Within r2SCAN, CrB-type AlHf is found to have a net magnetization of 0.00 μB/atom. Within r2SCAN+rVV10, orthorhombic MnS4SnSr (space group Fdd2, no. 43) is found to have a net magnetization of 0.00 μB/atom. Within HSE06+D3, CuCdGaS3 (space group Cc) is found to have a net magnetization of 0.00 μB/atom. Within r2SCAN, DyPtAl (space group Pnma) (remark: 4f moments left out) is found to have a net magnetization of 0.00 μB/atom. Within PBE0, monoclinic GaO8V3 (space group Cm, no. 8) is found to have a net magnetization of 0.00 μB/atom. Within r2SCAN, orthorhombic Al2H6O7Rb2 (space group Aea2, no. 41) is found to have a net magnetization of 0.00 μB/atom. Within r2SCAN, Ho5Ni19P12 (space group P-62m) (remark: 4f moments left out) is found to have a net magnetization of 0.00 μB/atom. Within r2SCAN, orthorhombic O7Sr3Zr2 (space group Cmcm, no. 63) is found to have a net magnetization of 0.00 μB/atom. Within r2SCAN, cubic Laves phase Ir2Sc is found to have a net magnetization of 0.00 μB/atom. Within r2SCAN+rVV10, K3Fe2Se4 (space group Pnma) is found to have a net magnetization of 0.00 μB/atom. Within r2SCAN, CeNi6Zn6 (space group Immm) is found to have a net magnetization of 0.00 μB/atom. rhombohedral Ir2Si3 (space group R-3c, no. 167) was studied in r2SCAN, where its net magnetization equals 0.00 μB/atom. Within r2SCAN, Cu3TiSe4 (space group P-43m) is found to have a net magnetization of 0.00 μB/atom. Zn4BeS5 (space group I-4m2) was studied in r2SCAN, where its net magnetization equals 0.00 μB/atom. Within r2SCAN, AuBe5-type HfNi5 is found to have a net magnetization of 0.24 μB/atom. K3NaFe2O8 (space group P-3m1) was studied in r2SCAN+U, where its net magnetization equals 0.00 μB/atom. cubic antiperovskite FLi3Se was studied in r2SCAN, where its net magnetization equals 0.00 μB/atom. C15 GdFe2 (space group Fd-3m) was studied in r2SCAN, where its net magnetization equals 1.12 μB/atom. In the lab, it shows a saturation moment per atom of 1.18 μB (C15 Laves phase). Within r2SCAN+rVV10, orthorhombic S3Sb4Se3 (space group Pmc2_1, no. 26) is found to have a net magnetization of 0.00 μB/atom. Within r2SCAN, hexagonal CaNi3Zn2 (space group P6/mmm, no. 191) is found to have a net magnetization of 0.00 μB/atom. Within r2SCAN, monoclinic As4Se4 (space group P2_1/c, no. 14) is found to have a net magnetization of 0.00 μB/atom. Within r2SCAN+U, rhombohedral F8Li2Mn3 (space group R-3m, no. 166) (remark: the magnetic order is undecided) is found to have a net magnetization of 1.15 μB/atom. Within r2SCAN, orthorhombic O5Sn2Zn (space group Cmcm, no. 63) is found to have a net magnetization of 0.00 μB/atom. rhombohedral O6Sc3Ti (space group R3, no. 146) was studied in r2SCAN, where its net magnetization equals 0.00 μB/atom. Within r2SCAN, scheelite-type F4LiSc is found to have a net magnetization of 0.00 μB/atom. orthorhombic Ag3NaO2 (space group Ibam, no. 72) was studied in r2SCAN, where its net magnetization equals 0.00 μB/atom. orthorhombic N3PSi (space group Pmn2_1, no. 31) was studied in r2SCAN, where its net magnetization equals 0.00 μB/atom. orthorhombic BiISe (space group Pnma, no. 62) was studied in r2SCAN+rVV10, where its net magnetization equals 0.00 μB/atom. Bi2CuFeO6 (space group R3) was studied in r2SCAN+U, where its net magnetization equals 0.30 μB/atom. Within r2SCAN, rhombohedral CNNaO (space group R3m, no. 160) is found to have a net magnetization of 0.00 μB/atom. monoclinic AsSb3Te6 (space group P2_1/m, no. 11) was studied in r2SCAN+rVV10, where its net magnetization equals 0.00 μB/atom. Cu2FeO4 (space group Imma) was studied in r2SCAN+U, where its net magnetization equals 0.00 μB/atom.